Task: estimate the HSE06 result for V₃Ag₄ (P6/mmm, No. 191).
Answer: E_form 0.34 eV per atom